Simulation summary

At the Boltzmann equation in r2SCAN+U level, NiGe(BO3)2 (R-3) (temperature: 300) shows an average phonon linewidth-to-frequency ratio at room temperature from the Boltzmann transport equation with r2SCAN+U of 0.85 % and a wave-like tunneling fraction of the lattice thermal conductivity at room temperature from the Boltzmann transport equation with r2SCAN+U of 1.29 %.

According to Boltzmann equation in r2SCAN+U, 2H-CuScO2 (P63/mmc) (temperature: 300) has an average phonon linewidth-to-frequency ratio at room temperature from the Boltzmann transport equation with r2SCAN+U of 1.33 % and a wave-like tunneling fraction of the lattice thermal conductivity at room temperature from the Boltzmann transport equation with r2SCAN+U of 0.84 %.

According to Boltzmann equation in r2SCAN+U, VO (Pmmn) (temperature: 300) has an average phonon linewidth-to-frequency ratio at room temperature from the Boltzmann transport equation with r2SCAN+U of 0.55 % and a wave-like tunneling fraction of the lattice thermal conductivity at room temperature from the Boltzmann transport equation with r2SCAN+U of 0.18 %.

At the Boltzmann equation in r2SCAN+U level, Ag2MoO4 (Fd-3m) (temperature: 300) shows an average phonon linewidth-to-frequency ratio at room temperature from the Boltzmann transport equation with r2SCAN+U of 15.61 %.

At the Boltzmann equation in r2SCAN+U level, Cr2NiO7 (P-1) (temperature: 300) shows an average phonon linewidth-to-frequency ratio at room temperature from the Boltzmann transport equation with r2SCAN+U of 3.55 % and a wave-like tunneling fraction of the lattice thermal conductivity at room temperature from the Boltzmann transport equation with r2SCAN+U of 17.26 %.

According to Boltzmann equation in r2SCAN+U, MnGe2O6 (P42/mnm) (temperature: 300, grain: 20) has an average phonon linewidth-to-frequency ratio at room temperature from the Boltzmann transport equation with r2SCAN+U of 0.80 % and a wave-like tunneling fraction of the lattice thermal conductivity at room temperature from the Boltzmann transport equation with r2SCAN+U of 1.37 %.

At the Boltzmann equation in r2SCAN+U level, CuTlO (I-4m2) (temperature: 300) shows an average phonon linewidth-to-frequency ratio at room temperature from the Boltzmann transport equation with r2SCAN+U of 8.09 %.